crystal	space group	theory	enthalpy of mixing ΔH$_{mix}$ from the C2 end members Zn$_{2}$Sn$_{2}$As$_{3}$Sb and Zn$_{2}$Sn$_{2}$P$_{3}$Sb [meV per atom]
Zn2Sn2As2PSb	P1	DFT-r2SCAN	-3.868